Calculations on the (010) surface of monoclinic cadmium zinc selenide CdZn2Se3 (space group Cc, #9) (12.3 Å slab) with HISS yield a calculated bandgap energy of 2.81 eV.

Calculations on Hf at the U position in cubic uranium trisilicide (space group Pm-3m, #221) (with 12.5% hafnium) with LDA+SOC yield a density of states N(E) averaged over approximately EF ± 0.4 eV of 0.785 states/eV per atom.

Calculations on the (001) surface of orthorhombic Pd-Ag compound Pd4Ag (space group Immm, #71) (13.8 Å slab) with N12 (remark: doubtful: it includes the strain energy of another functional's geometry) yield a γ_surf of 1.77 J/m^2.

With HISS+SOC, we obtain for NiAs-type zirconium monotelluride a calculated bandgap energy of 0.00 eV.

With PBEsol, we obtain for the (11-20) surface of hexagonal Gd2O3 (space group P-3m1) (7.4 Å film) a γ_surf of 1.35 J/m^2.

With r2SCAN, we obtain for W at the Ti position in tetragonal Mg-Ti-Pd compound Mg2TiPd9 (space group P4/mmm, #123) (sublattice concentration 1/4) a length of lattice vector a of 3.916 angstrom, a c-axis length of 11.79 angstrom, an average nearest-neighbor distance at the 12-coordinate dopant site of 2.723 angstrom and a change in average atomic volume of 0.029 %.

In the lab, BeS (F-43m) shows a band gap of 5.5 eV. With r2SCAN+rVV10, we obtain for zinc-blende BeS (space group F-43m) a calculated largest eigenvalue gap in the neighborhood of the Fermi level of 3.547 eV and a calculated energy gap between occupied and unoccupied states of 3.547 eV.

With PBEsol, we obtain for the (110) surface of tetragonal Ti-Au-Al compound TiAu2Al (space group P4/mmm, #123) (8.6 Å slab) a work function of 4.41 eV.